crystal	system	method	remark	¹⁷O quadrupolar coupling constant C_Q [MHz]	EFG tensor asymmetry
non-crystalline InGaZnO4	O atom (bonded to 1 In and 3 Zn at 1.94 to 2.33 Å), no defects, quench #1	r²SCAN	such values missed their lab check; a learned potential made the glass	3.74	0.82